{"formula": "monoclinic HfO₂", "sg": "P2₁/c", "case": "strontium on the hafnium site neighboring a lithium interstitial defect, charge 0, spin 1/2, about C1 symmetry, nucleus: O with 3 Hf at 2.03 to 2.13 Å, 2.77 Å from the atom with the most spin", "xc": "r2SCAN on HSE06 geometries", "remark": "this charge is never the stable one; the sign means little, as η is near 1", "¹⁷O quadrupolar coupling constant CQ [MHz]": -0.57}